Task: estimate the r2SCAN+rVV10 shifted to the HSE06 gap result for C15H11F2NO in P-1.
Answer: onset of direct absorption at 1 per μm 3.32 eV, calculated onset above band gap 0.05 eV, onset of direct absorption at 10 per μm 3.48 eV, direct absorption at 589 nm 0.00 per μm and efficiency of an ideal solar cell 0.5 μm thick by direct absorption 1.9 %

Task: estimate the r2SCAN+rVV10 result for monoclinic Na3 Pr2 Se6 Tm1 in #12.
Answer: electron density of states mass 1.3 m_e, effective density of conduction states at 300 K 3.7e+19 per cm³, distance to the next conduction band 0.32 eV, hole mass 1.1 m_e, hole density of states mass 2.4 m_e and effective density of valence states at 300 K 9.2e+19 per cm³

Task: estimate the DFT-r2SCAN result for triclinic Gd4 Hf3 O12 in #2.
Answer: energy above hull 15 meV/atom, cohesive energy 7.43 eV/atom, density 8.83 g/cm³ and formation energy with spin-orbit coupling -3.780 eV/atom

Q: What does DFT-r2SCAN give for monoclinic Cu2 S1 Te2 Zr1 in #12?
A: The energy above hull is 9 meV/atom, the cohesive energy is 4.26 eV/atom, the density is 5.94 g/cm³ and the formation energy with spin-orbit coupling is -0.758 eV/atom.

Q: What does DFT-r2SCAN give for Ba4Ga2O7 in P21/c?
A: The distance to the next valence band is 0.00 eV.

Task: estimate the DFT-r2SCAN result for BaSr2Ag2 in P4/mbm.
Answer: field gradient Vzz (Ba) 3.31 ×10²¹ V/m², field gradient's asymmetry (Ba) 0.00, quadrupole coupling size (Ba) 18.9 MHz, highest NQR line (Ba) 9.45 MHz, field gradient Vzz (Sr) 3.65 ×10²¹ V/m² and field gradient's asymmetry (Sr) 0.01

Task: estimate the DFT-r2SCAN result for tetragonal Mg1 N1 Sc2 Y1 in #123.
Answer: volume 20.0 Å³/atom

Q: What does r2SCAN+rVV10 give for rhombohedral Br6 In2 Na1 Np1 in #146?
A: The electron density of states mass is 18 m_e, the effective density of conduction states at 300 K is 1.8e+21 per cm³, the distance to the next conduction band of its spin is 0.08 eV, the distance to the conduction bottom of the other spin is 0.68 eV, the hole mass is 38 m_e and the hole density of states mass is 9.5 m_e.

Q: What does DFT-r2SCAN give for rhombohedral Ag1 F12 Ga3 K2 in #166?
A: The hole mass (in the ab plane) is 40 m_e.

Task: estimate the r2SCAN+rVV10 result for rhombohedral Br2 Eu2 S1 in #166.
Answer: energy above hull 57 meV/atom, cohesive energy 4.50 eV/atom and density 5.38 g/cm³

Q: What does DFT-r2SCAN give for tetragonal Mn4 Ru1 V5 in #123?
A: The reflectance (450 nm) is 50 %, the reflectance (550 nm) is 50 %, the reflectance (633 nm) is 53 % and the reflectance (650 nm) is 53 %.

Task: estimate the DFT-r2SCAN result for epsilon-ytterbium sesquisulfide.
Answer: sizes of spin moments (with spin-orbit coupling, Yb) 0.65 μB

Q: What does DFT-r2SCAN give for cubic Ir3 Ru1 in #221?
A: The interband ε2 (3 eV) is 21 and the interband ε2 (5 eV) is 6.9.

Q: What does DFT-r2SCAN give for orthorhombic B6 La3 Ru8 in #69?
A: The elastic constant (C11) is 323 GPa, the elastic constant (C12) is 160 GPa, the elastic constant (C13) is 118 GPa, the elastic constant (C22) is 273 GPa, the elastic constant (C23) is 153 GPa and the elastic constant (C33) is 328 GPa.

Task: estimate the r2SCAN+rVV10 result for BaSc2P2 in P-3m1.
Answer: mean Bader charge (Ba) 1.20 e, mean Bader charge (Sc) 1.50 e and mean Bader charge (P) -2.11 e

Q: What does r2SCAN+rVV10 give for monoclinic Ba6 I3 P1 Te2 in #12?
A: The field gradient Vzz (P) is 0.77 ×10²¹ V/m², the field gradient's asymmetry (P) is 0.22, the field gradient Vzz (Te) is 2.32 ×10²¹ V/m² and the field gradient's asymmetry (Te) is 0.06.

Task: estimate the DFT-r2SCAN result for orthorhombic Au2 Ba3 Ge4 Pd2 in #71.
Answer: field gradient Vzz (Pd) 7.92 ×10²¹ V/m², field gradient's asymmetry (Pd) 0.06, quadrupole coupling size (Pd) 126 MHz and highest NQR line (Pd) 37.9 MHz

Q: What does DFT-r2SCAN give for hexagonal As1 Cr1 Zr1 in #189?
A: The states at the Fermi level is 0.66 per eV per atom.

Task: estimate the DFT-HSE06 result for Sn3Bi2As6 in R3m.
Answer: calculated band gap with spin-orbit coupling 0.00 eV

Task: estimate the DFT-r2SCAN result for hexagonal Nb3 Sc1 Se6 in #193.
Answer: mean Bader charge (Sc) 1.75 e, mean Bader charge (Nb) 1.35 e and mean Bader charge (Se) -0.97 e

Q: What does DFT-r2SCAN give for hexagonal C2 Hf4 P1 S1 in #187?
A: The permittivity at 633 nm (ε1) is 0.54 and the permittivity at 633 nm (ε2) is 15.

Q: What does r2SCAN+rVV10 give for monoclinic Ag2 Ba1 Se2 in #15?
A: The calculated band gap is 1.42 eV.

Task: estimate the DFT-r2SCAN result for hexagonal Mn3 Ni1 in #194 (remark: metallic, and in good metals electrons carry most of the heat).
Answer: bulk over shear modulus 1.74, longitudinal sound speed 5.30 km/s, transverse sound speed 3.02 km/s, mean sound speed 3.36 km/s, Debye temperature 426 K and minimum lattice thermal conductivity 1.1 W/(m K)

Task: estimate the DFT-r2SCAN result for Hf4InN in P2/m.
Answer: plasma frequency 2.22 eV, rms Fermi velocity 2.93 ×10⁵ m/s, resistivity times mean free path 31.5 ×10⁻¹⁶ Ω m², lowest plasma frequency 1.77 eV, highest plasma frequency 2.84 eV and resistivity times mean free path along best axis 20.7 ×10⁻¹⁶ Ω m²